According to r²SCAN, Be3CdS3Se (R3m) (remark: without LO-TO splitting) has a highest Γ-point phonon frequency of 624 cm-1.
At the r²SCAN level, monoclinic Ba2BiO6Ta (+2% uniaxial strain along [001]) shows a minimum optical phonon frequency ω_min at the Γ point (imaginary modes negative) of 52.70 cm-1, a ⟨ε∞⟩ of 5.160 and a directionally averaged long-wavelength refractive index of 2.272.
According to r²SCAN, Al2As3Ga3N2 (I-4m2) has a crystal density of 4.973 g cm⁻³, a mean NN distance of 2.178 Å, a lattice parameter a of 3.674 Å, a lattice parameter c of 25.52 Å and an average nearest-neighbor distance at the 4-coordinate As site of 2.377 Å.
According to MS2, B2 FeSi has a near-Fermi-level density of states (DOS, window half-width ≈ 0.2 eV) of 0.064 states/eV per atom.
At the HSE level, potassium indium oxide (KInO2) (P6_3/mmc) (+1% biaxial strain in the (11-20) plane) shows an average volume per atom of 15 Å³ per atom.
According to SCAN+rVV10, LiMgHgBi intermetallic (F-43m) has an average volume per atom of 22 Å³ per atom.
According to GGA-PBEsol, Pd4Ni intermetallic (I4/mmm) (-2% uniaxial strain along [110]) (remark: without LO-TO splitting) has a highest Γ-point phonon frequency of 249 cm-1.
At the optB88-vdW level, RbNaMgCl4 (I4mm) shows a directionally averaged hole effective mass (harmonic mean) of 2.205 mₑ.
At the GGA-PBEsol level, TiMnSb (P4/nmm) shows a near-Fermi-level density of states (DOS, window half-width ≈ 0.2 eV) of 0.582 states/eV per atom.
At the B3LYP level, α-Bi2O3 (P21/c) shows a calculated minimum direct band gap of 4.013 eV. In experiments on Bi2O3 (β, tetragonal, P-421c), the band gap is 2.58 eV.
According to PBEsol on HSE06 bands+SOC, YSc2InN4 (P4/mmm) (remark: doubtful) has an electron mobility averaged over all directions at 300 K of 1120 cm²/(V s), an electron mobility perpendicular to the c axis at 300 K of 1151 cm²/(V s), a mobility of electrons parallel to the c axis at T = 300 K of 1058 cm²/(V s), a directionally averaged electron mobility in the plane of the applied strain at T = 300 K of 1151 cm²/(V s), an electron mobility perpendicular to the strained plane at 300 K of 1058 cm²/(V s) and a hole mobility at 300 K averaged over x, y and z of 124.8 cm²/(V s).
At the r2SCAN+SOC level, V3TiRh2 (P4mm) shows an E_form of -0.4 eV/atom.